## NaTlO2 in R-3m, temperature: 600, bands: hse06, doping: 21
Boltzmann transport at a constant relaxation time (r2SCAN's bands fitted to HSE06's, with spin-orbit coupling) results
power factor S²σ at optimal hole doping at 600 K for a relaxation time of 10 fs: 64.8 μW/(cm K²)
p-type PF_max (best axis, 600 K, τ = 10 fs): 90.9 μW/(cm K²)
p-type PF_best/PF_worst at 600 K and the optimal doping for the best axis: 7.1

## Cu4Ge3O8 in R-3m, temperature: 600, bands: hse06, doping: 21
Boltzmann transport at a constant relaxation time (r2SCAN's bands fitted to HSE06's, with spin-orbit coupling) results
power factor S²σ at optimal hole doping at 600 K for a relaxation time of 10 fs: 47.6 μW/(cm K²)
p-type PF_max (best axis, 600 K, τ = 10 fs): 57.3 μW/(cm K²)
p-type PF_best/PF_worst at 600 K and the optimal doping for the best axis: 2.0

## cubic Cs2HgCdBr6 in Fm-3m, temperature: 600, bands: hse06, doping: 21
Boltzmann transport at a constant relaxation time (r2SCAN's bands fitted to HSE06's, with spin-orbit coupling) results
power factor S²σ at optimal hole doping at 600 K for a relaxation time of 10 fs: 41.3 μW/(cm K²)
p-type PF_max (best axis, 600 K, τ = 10 fs): 41.3 μW/(cm K²)
p-type PF_best/PF_worst at 600 K and the optimal doping for the best axis: 1.0